Calculated properties

We ran a mean-field microkinetic model on r2SCAN+rVV10//rev-vdW-DF2 (worse than guessing on published processes) on thermal ALD of MoSi2 on Si-terminated hexagonal MoSi2(10-11) from MoH2Cp2, then Si2Cl6, then H2 (doses: 10 Pa for 2 s then 100 Pa for 10 s then 100 Pa for 10 s, with 5 s purges) (remark: this model missed its lab check; growth from the precursor alone may be false; the model has no sink for the precursor's carbon, so any that stays limits growth; no growth of MoSi2, with solid C favoured; that may be false, as this functional puts deposition too far uphill; not yet steady) and found that its net Mo growth per cycle (400 °C) is 0.014 atoms/nm² and its net Si growth per cycle (400 °C) is 0.013 atoms/nm².